* pristine copper (111) substrate, surface Cu atom (bonded to 2 H and 9 Cu; 0.1 Å above the adsorbate-free surface's top heavy atom) beside reacted GeH2 (split into Ge (on Cu) and 2 × H (on Cu)), coverage 1.14 per nm²: r2SCAN ΔSCF on r2SCAN+rVV10 geometries (remark: its lab check passed, but had no case like this; other products may be lower) Fermi-referenced Cu 2p3/2 XPS binding energy calibrated to a single measured peak 932.84 eV, Cu 2p3/2 core-level shift with respect to the substrate line 0.04 eV, Cu 2p3/2 initial-state shift vs. the substrate line 0.05 eV, core-hole screening contribution to the Cu 2p3/2 BE shift relative to the substrate signal -0.01 eV
* ordered Ga0.125Al0.875N (space group Cm, no. 8), Zn in an interstitial position, an ordered alloy: HSE06 (remark: a charge may not be stable; a lower state may be missing; this method missed its lab check) lowest value of q among the stable charge states -2 e
* a-SiC:H with 42 at.% H (modeled as Si40C44H60), one Kr atom, at one cell's bottleneck, centred 1.01 Å from the nearest atom of the undisturbed glass, closest contact Kr to H 2.29 Å: r2SCAN+rVV10 (remark: not checked against measurements; the glass is a bond-switching model) E_a for permeation (highest transition state on the easiest route through the glass vs. the free gas) 3.20 eV, diffusion energy barrier ΔE_diff (top of the easiest pathway through the glass, with the lowest-energy site as zero) 2.99 eV, ΔZPE (permeation barrier) 0.02 eV
* Si (space group Fd-3m), Au on Si's site at the Lomer edge dislocation, Burgers vector 1/2⟨110⟩, line along ⟨110⟩, glide plane (001), core structure: 5/7 ring, one defect per 15.4 Å of line: r2SCAN (remark: the crystal between the cell's cores is strongly sheared) Au nearest-neighbour distance at the dislocation core (q = -1) 2.48 Å, Löwdin Q(Au), core site, charge state -1 0.66 e, distance r from the core center, most stable site, charge state -1 2.9 Å, Voronoi excess volume, before segregation, of its most favourable core site at charge -1 20.7 %
* Si44N62H26 supercell representing amorphous SiN:H with 20 at% H, reaction Si-H + H2O → Si-OH + H2 of one molecule with one Si-H bond, at one 1.48 Å bond picked as typical, with the attacked Si bonded to H at 1.48, N at 1.74, N at 1.75 and N at 1.78 Å, and the leaving H to 1 Si: r2SCAN on r2SCAN+rVV10 geometries (remark: barely checked against measurements; the glass is a bond-switching model; probably about 0.2 eV too low, to judge by coupled cluster on molecules) E(TS) − E(free molecule) − E(empty glass) 1.66 eV, barrier height from the molecule's lowest-energy configuration adjacent to the bond 2.16 eV
* hafnium diboride (space group P6/mmm, no. 191), Cu diffusion via vacancies, on Hf's site, paired with a vacancy of Hf: r2SCAN (remark: not checked against measurements; may not be converged with the cell's size) solute–vacancy binding enthalpy at 0 K (positive when the pair is bound) -0.18 eV
* nickel–platinum neutral-atom pair in isolation, lowest electronic state found, classical scattering by the repulsive part of the potential, by centre-of-mass energy: scalar-relativistic CCSD(T) (remark: not checked against measurements; less sure, as one determinant describes the pair poorly) cross section for momentum transfer at an energy of 100 eV 4.27 Å²
* amorphous SiO2 with 4.1 OH per nm², reaction [C2H3O2]* + Ru(PhEt)(Et-chd) → [C2H3O2]Ru(PhEt)* + Et-chd (Ru(PhEt)(Et-chd) = (1-ethyl-1,4-cyclohexadiene)(ethylbenzene)ruthenium) at a full inhibitor layer of acetic acid (bound by AcOH + OH* → C2H3O2* + H2O; 3.4 per nm²), less one molecule per cell,, 1.45 nm² cell: optB88-vdW//r2SCAN+rVV10 (remark: not checked against measurements; one patch of a glass that a learned potential made; the slab has a lower form) reaction energy between isolated reactants and isolated products 1.96 eV
* the reaction Ru(PhEt)(chd)(g) + 8 O2(g) → Ru(s) + C6H6(g) + 8 CO2(g) + 6 H2(g), PhEt: ethylbenzene, chd: 1,3-cyclohexadiene: optB88-vdW//rev-vdW-DF2 (remark: this method missed its lab check, putting depositions too far uphill) reaction energy from total electronic energies -31.71 eV, ΔG_rxn (200 °C, each gas at 1 bar) -36.05 eV, ΔG_rxn (300 °C, each gas at 1 bar) -36.76 eV, ΔG_rxn (400 °C, each gas at 1 bar) -37.49 eV
* F-substituted a-InGaZnO4 (initially bare, 1.7 O nm⁻² replaced, 2 F for each), reaction O(surface) + 2 HF(g) → 2 F(surface) + H2O(g), 1.16 nm² cell: rev-vdW-DF2//r2SCAN+rVV10 (remark: not checked against measurements; one patch of a glass that a learned potential made) avg. reaction energy, zero to current coverage -1.76 eV, average ΔE of reaction over the coverage range from 0.9 per nm² to the present coverage -1.77 eV
* oxygen vacancy in TiN(001)/a-Al2O3/TiN(001) stack with 5.2 extra O atoms per nm², 2.1 Å from the electrode's outer plane at interface 2, at a site bonded to 1 Al + 1 Ti, 8.6×10¹³ per cm²: PBEsol (remark: one site in one model; not checked against measurements) E_f(E_F,electrode) relative to molecular O2 4.60 eV, energy cost of moving oxygen from this site to an interstitial site deep in the electrode (negative when favourable) 6.15 eV, O scavenging energy with this site's O substituting at an already empty N site in the electrode (negative = energy gain) 0.10 eV
* W adatom on Pt(111): transition-state theory on r2SCAN+rVV10 (remark: this method missed its lab check on barriers; the program warned about an electronic state) adatom hop rate per path along the easy diffusion direction at 25 °C 370000 s⁻¹, adatom hop rate per path along the easy diffusion direction at 100 °C 9.7e+06 s⁻¹, adatom hop rate per path along the easy diffusion direction at 250 °C 4.1e+08 s⁻¹, adatom hop rate per path along the easy diffusion direction at 400 °C 3.2e+09 s⁻¹
* adsorbate-free monoclinic HfO2(-111), band of the Mo-Cl stretch of Cl bonded to Mo (one mode per cell) at the reacting site after the step MoO2Cl2 → MoO2Cl* + Cl*, 1.3 nm² cell: PBEsol (remark: not checked against measurements; the product may have lower forms; rough, from few k-points) per-cell infrared absorption intensity summed over x and y in the surface plane 4.4 km/mol
* gaseous GaMe2(acac)⁺, doublet, cation of: (acetylacetonato)dimethylgallium: ωB97X-D3(BJ) maximum Hirshfeld spin on an individual methyl ligand 0.72, Hirshfeld spin population on the acetylacetonato ligand 0.07
* SiHMe3 adsorbed on hydroxylated monoclinic ZrO2(-111), with 4.5 bridging OH per nm², coverage 0.75 per nm², intact: HSE06-D3//r2SCAN+rVV10 (remark: not checked against measurements) adsorption energy (negative if bound) -0.87 eV
* hydrogenated amorphous silicon carbonitride (SiCN:H) with 39% H (modelled as Si36N22C28H54), reaction Si-N + HBr → Si-Br + H-N of one molecule with one Si-N bond, at one 1.79 Å bond picked for a low product, with the attacked Si bonded to 4 N, and the leaving N to 3 Si at angles of 112° and 127° to the bond: rev-vdW-DF2 on r2SCAN+rVV10 geometries (remark: the same calculation in r2SCAN+rVV10 missed its lab check on reaction energies; the glass is a bond-switching model) reaction energy ΔE referenced to the isolated molecule and the bare glass, negative if favorable -1.45 eV
* the intermediate in the aqueous cleavage of the Si-H bond of Si(SiH3)3-H (a cluster model of silicon) by HF2⁻, 3 further explicit waters, etchant at 1 mol/L, associative path; at this point: adduct: B3LYP-D4/C-PCM silicon–hydrogen separation along the bond to the leaving group 1.492 Å, internuclear separation R(Si–F) of the new bond 1.927 Å, angle θ between the newly formed bond and the bond to the leaving group (LG) 86 °
* 3R-molybdenum(IV) sulfide (space group R3m, no. 160), Mg on the Mo site: DD-RSH-CAM distance between Mg and its nearest neighbor S in the 0 charge state 2.50 Å, off-centre displacement of the Mg atom at charge 0 0.01 Å, distance between Mg and its nearest neighbor S in the -1 charge state 2.49 Å, off-centre displacement of the Mg atom at charge -1 0.02 Å, distance between Mg and its nearest neighbor S in the -2 charge state 2.48 Å, off-centre displacement of the Mg atom at charge -2 0.01 Å
* a Si dangling bond (backed by three N) near the interface of Si3N4 on the polar faces of Al0.25Ga0.75N, 5.1 Å into the amorphous Si3N4 from interface 2, the N face, (000-1), of Al0.25Ga0.75N against Si3N4, total charge +1, reaction: Si-H + H on an anion → bare Si + H2: HSE06 (remark: one path at one site in one model; the H2 is bound to the site; the reactants have a lower arrangement; not checked against measurements) E_initial w.r.t. isolated dangling bond (q = 0) + H2(g) + hole at the Al0.25Ga0.75N VB edge -3.43 eV
* Cl2 adsorbed on bare θ-TaN(0001), ending in Ta, coverage 1.12 per nm², reacted: split into 2 × Cl (on Ta), 1 Cl-Cl bond opened: rev-vdW-DF2 (remark: the same calculation in r2SCAN+rVV10 missed its lab check; the surface is metastable, as it has a lower form) energy of reactive adsorption from the gas phase, negative for exothermic adsorption -7.16 eV
* lutetium–tungsten neutral-atom pair in isolation, lowest electronic state found, classical scattering by the repulsive part of the potential, by centre-of-mass energy: scalar-relativistic ωB97M-V (remark: not checked against measurements) cross section for momentum transfer at an energy of 100 eV 5.00 Å², cross section for momentum transfer at an energy of 300 eV 3.39 Å², cross section for momentum transfer at an energy of 1000 eV 2.07 Å², cross section for momentum transfer at an energy of 3000 eV 1.24 Å²
* C54 titanium disilicide (space group Fddd, no. 70), vacancy-assisted diffusion of substitutional Pd on Ti sites, path: the lowest for long-range travel: r2SCAN (remark: a rival form or path lies close; not checked against measurements) activation volume for migration (positive when the barrier increases with pressure) 9.2 Å^3, biaxial strain sensitivity of the activation energy for migration, (001) plane, tension positive -139 meV/%, strain coefficient of the migration energy under uniaxial tension along [100] -78 meV/%
* copper dialuminide (space group I4/mcm, no. 140), O in an interstitial position, under 1 bar each of H2O and H2, if no compound forms: r2SCAN+rVV10 on rescaled r2SCAN geometries (remark: not checked against measurements; beyond the dilute limit, so only a formal value) common logarithm of the equilibrium O-to-host atom ratio in solid solution at 100 °C 22.0, common logarithm of the equilibrium O-to-host atom ratio in solid solution at 400 °C 11.1, common logarithm of the equilibrium O-to-host atom ratio in solid solution at 800 °C 6.2
* the gas-phase dissociative electron attachment e⁻ + AlMe2(iPr) → AlMe2⁻ + iPr: CCSD(T)//ωB97X-D3(BJ) (remark: not checked against measurements) thermochemical onset at 0 K 2.12 eV